r2SCAN-D4//ωB97X-D3(BJ) run on the gas-phase dissociative electron attachment e⁻ + ZnEt2(OMe2) → ZnEt(OMe2) + C2H5⁻ (remark: not checked against measurements) finished: thermochemical threshold energy at 0 K = 3.08 eV
r2SCAN run on C-for-Si substitution at the Ti(0001)/Si-terminated CoSi₂(111) CSL interface, substituting for Si 0.6 Å from the interface plane, towards the Ti, one solute atom per 0.86 nm², matched at 7:12 surface cells, rotated by 10.9°, Ti strained by -2.2% and -2.2% (remark: not checked against measurements; an idealized interface, with no sites tried inside the Ti; the partner has distorted; the host has moments that may be an artifact; the interface was relaxed in a higher electronic state; the solute relaxes over 1 Å off that site) finished: segregation energy from a substitutional site in bulk CoSi2 (negative if bound) = -2.64 eV